## HfO2(-111) (monoclinic, fluorinated, F coverage 18.3 nm⁻²), surface F atom (bonded to 2 Hf; 0.2 Å below the adsorbate-free surface's top heavy atom) beside intact adsorbed ZrCp(NMe2)3, coverage 0.76 per nm²
r²SCAN+rVV10 results
remark: the surface is metastable, as it has a lower form; partly dissociated, with a bond stretched by over 18%; a bond of the surface opens
shortest bond length F-Hf: 2.12 Å
longest bond length F-Hf: 2.23 Å

## amorphous In-Ga-Zn-O (In:Ga:Zn = 3:1:2), Zn atom (neighbours O at 2.00, 2.03, 2.07, 2.08 and 2.08 Å; nearest metal Zn at 2.95 Å; 2.66 Å from the defect) at interstitial H (charge +1; as a hydroxyl; nearest metals Zn at 2.4 Å, Zn at 2.5 Å, Zn at 2.7 Å, Zn at 2.8 Å and Ga at 3.1 Å)
DFT (r2SCAN) results
remark: such values missed their lab check; a learned potential made the glass
quadrupole coupling C_Q of ⁶⁷Zn: -16.8 MHz
field-gradient asymmetry η: 0.68